Simulation summary

Compound	Case	Theory	Site-projected magnetic moment of the F (atomic spheres) at 7.97 fs [Bohr magnetons]	Site-projected magnetic moment of the F (atomic spheres) at 17.63 fs [Bohr magnetons]	Site-projected magnetic moment of the F (atomic spheres) at 28.24 fs [Bohr magnetons]	Site-projected magnetic moment of the F (atomic spheres) at 45.9 fs [Bohr magnetons]	Site-projected magnetic moment of the F (atomic spheres) at 72.05 fs [Bohr magnetons]
initially clean Mo(100) with 15.2 F atoms added per nm²	recoil ejection of F from the surface, 0.79 nm² slab at 0 K, outermost F with 2 bonds to substrate Mo, launched at 4.841 eV along the outward normal, single run	r2SCAN molecular dynamics	0.00	0.00	0.00	0.46	0.60